{"compound": "Hf3Si2", "space_group": "P4/mbm", "method": "r2SCAN+rVV10//rev-vdW-DF2", "E_form [eV atom⁻¹]": -0.86}
{"compound": "B-Ta2O5", "space_group": "C2/c", "system": "Cr on Ta's site", "method": "r2SCAN with HSE06 band edges", "remark": "a charge may not be stable; such peaks were too low in GaN; this method missed its lab check on levels", "peak photon energy emitted if electron capture by the -1 charge state is radiative [eV]": 1.33}
{"compound": "clean (111) facet of Pt", "system": "MoO2Cl2 adsorbed on a full inhibitor layer of trimethoxy(propyl)silane (bound by Si(nPr)(OMe)3 → SiC6H15O3* + ½ H2; 1.8 per nm²), less one molecule per cell,, 1.67 nm² cell", "method": "r2SCAN+rVV10", "remark": "not checked against measurements", "energy of molecular adsorption, with negative values meaning bound [eV]": -2.02}
{"compound": "Pt₅SnP", "space_group": "P4/mmm", "system": "r2SCAN structure", "method": "r2SCAN + SOC + Boltzmann transport with a constant relaxation time", "remark": "the same calculation in r2SCAN missed its lab check on Hall coefficients for a constant mean free path; the lattice has imaginary phonons at 295 K in one or more functionals; a component's sign depends on the scattering that is assumed", "295 K ordinary Hall coeff. (low field, B along a, − for electrons, + for holes) [×10⁻¹⁰ m³/C]": 2.12, "weak-field ordinary Hall constant at 295 K for a c-axis field (positive if hole-like) [×10⁻¹⁰ m³/C]": -1.90, "orientation-averaged normal Hall coefficient at 295 K (low field, negative for n-type conduction) [×10⁻¹⁰ m³/C]": 0.780}
{"compound": "ZnF₂(110)", "system": "reaction Zn(NH3)* + 2 F* → Zn vacancy + ZnF2(NH3)(g) at a top Zn atom (originally bonded to 5 F), 1.65 nm² cell", "method": "ωB97M-V//r2SCAN+rVV10", "remark": "not checked against measurements", "energy required for desorption of the etch product [eV]": 4.47}
{"compound": "NO adlayer on Si-terminated C54-TiSi₂(111)", "system": "1.36 nm² cell", "method": "RPBE//rev-vdW-DF2", "remark": "not checked against measurements; the surface itself rearranges; the program warned about an electronic state", "average binding energy per adsorbate at 13.2 per nm², with negative meaning bound [eV]": -1.12}
{"compound": "N₂H₄* dissociation to 2 NH₂* on the N/Ti termination of TiN(100)", "method": "harmonic transition-state theory on optB88-vdW//rev-vdW-DF2", "remark": "the same calculation in rev-vdW-DF2 missed its lab check on barriers", "log10 kf(200 °C) in s⁻¹": 10.5, "log10 kf(300 °C) in s⁻¹": 11.0, "log10 kf(400 °C) in s⁻¹": 11.4, "log10 of the backward rate constant in site⁻¹ s⁻¹ at 300 °C and unit coverages": -6.3, "log10 of the reaction probability per gas-surface collision at 300 °C": 0.0}
{"compound": "cleavage of the B–O bond in the borosilicate glass model cluster B(OH)F–OSi(OH)₃ by aqueous HF in the presence of H₃O⁺", "system": "3 further explicit waters, etchant at 1 mol/L, its parts already together, an alternative to the lowest path found, associative path", "method": "LC-ωPBE-D3(BJ)/SMD//B3LYP-D4", "remark": "this method missed its lab check; rough, as a constrained structure stands in for a saddle", "effective activation Gibbs energy at 25 °C (maximum rise above the lowest preceding minimum, reactants included) [kJ/mol]": 51.6}
{"compound": "aqueous ligand substitution [Hf(OH)₄(H₂O)₂] + H⁺ + Cl⁻ → [HfCl(OH)₃(H₂O)₂] + H₂O", "method": "r2SCAN-D4/SMD//B3LYP-D4 with no outer waters and a literature proton hydration energy", "remark": "not checked against measurements, and ωB97M-V/SMD's mean absolute error on binding constants is 8.1 log units", "log Keq at 25 °C": 11.1}
{"compound": "bare NiAl(110)", "system": "surface Al atom (bonded to 6 Ni and 2 Al, and to N of the adsorbate; 0.2 Å above the adsorbate-free surface's top heavy atom) beside intact adsorbed tBuNH2, coverage 1.08 per nm²", "method": "RPBE ΔSCF on r2SCAN+rVV10 geometries", "remark": "its lab check passed, but had no case like this", "Al 2p3/2 core-level shift with respect to the substrate line [eV]": 0.36}
{"compound": "the reaction Cu(hfac)2* → Cu(hfac)* + hfac* on Al-terminated θ-CuAl2(001) precovered with 2.7 CH3 per nm²", "system": "1.83 nm² cell, hfac: hexafluoroacetylacetonate", "method": "rev-vdW-DF2", "remark": "this method missed its lab check on clean surfaces' barriers; the saddle has no imaginary mode on a rigid slab; the surface itself rearranges", "apparent activation barrier, referenced to the gas-phase reactant [eV]": -5.99, "transition-state destabilization relative to the clean surface, both energies referenced to the gas (positive = less stable) [eV]": -0.19}
{"compound": "gas-phase dissociative ionization e⁻ + ZnEt(iBu) → Zn(iBu)⁺ + C2H5 + 2 e⁻", "method": "ωB97M-V//ωB97X-D3(BJ)", "remark": "not checked against measurements", "thermochemical reaction threshold ΔE(0 K) [eV]": 9.59}
{"compound": "β-Si₃N₄(0001) with NH₂ and NH coverages of 6.0 and 6.0 nm⁻²", "system": "band of the bend of NH bonded to Mo and N (mixed with the rock of NH2 bonded to N; the higher in wavenumber of 2 such; one mode per cell) at the reacting site after the step N-MoF5* + N2H4 → N-MoF4(NHNH2)* + HF (earlier: MoF6 binds at N-H and loses F as HF; one surface proton had also moved), 1.5 nm² cell", "method": "r2SCAN+rVV10", "remark": "not checked against measurements; the product may have lower forms", "infrared band strength per cell for out-of-plane polarisation [km/mol]": 0.6}
{"compound": "Si3Ge (P-4m2) with B on 6.25% of the Ge sites (7.5×10²⁰ cm⁻³)", "system": "ordered alloy, periodic array of neutral dopants, at the undoped r2SCAN lattice, no spin-orbit coupling", "method": "LAK on r2SCAN geometries", "remark": "not checked against measurements", "hole Fermi energy measured down from the top of the valence band [eV]": 0.271, "conduction band edge energy measured from the Fermi level [eV]": 1.209}
{"compound": "(2×1) Si(100) with H on every dimer atom, one each", "system": "etch step (*Si)2(*SiH)SiH + HCl(g) → (*Si)(*SiH)SiHCl + *SiH (HCl breaking the Si-Si back bond), 1.18 nm² cell", "method": "rev-vdW-DF2//r2SCAN+rVV10", "remark": "not checked against measurements", "initial-state adsorption energy E_ads (negative values indicate binding) [eV]": -0.17, "energy of reaction, separated reactants to product [eV]": -0.19}
{"compound": "gaseous InMe3(CO)", "system": "name: carbonyltrimethylindium", "method": "binary-encounter-Bethe (BEB) theory on Hartree-Fock orbitals with an ωB97M-V threshold", "remark": "not checked against measurements", "electron-impact total ionization cross section (TICS) at 70 eV [Å²]": 16.1, "electron-impact total ionization cross section (TICS) at 100 eV [Å²]": 15.7, "electron-impact total ionization cross section (TICS) at 200 eV [Å²]": 12.7, "electron-impact total ionization cross section (TICS) at 500 eV [Å²]": 7.67, "electron-impact total ionization cross section (TICS) at 1000 eV [Å²]": 4.71}